Calculated properties

crystal; space group; system; theory; formation energy E_f [eV]
rhombohedral In3 Se8 Ti1 Zr3; R-3m; neutral interstitial neon atom, 30-atom cell, from the pure elements; PET-MAD-S 1.6 (machine-learned potential); 0.07